r2SCAN+rVV10 run on AgCuFe₂O₄ (P6̄m2, No. 187), neutral point defect V_O (3-fold site), simulation box of 32 atoms finished: net spin moment of the cell = 38 μB, largest spin moment on one atom = 4.049 μB
HSE06+D3(BJ) run on HfSeHBr (R3m, No. 160), ultrathin sheet, 2-layer finished: calculated band gap = 1.67 eV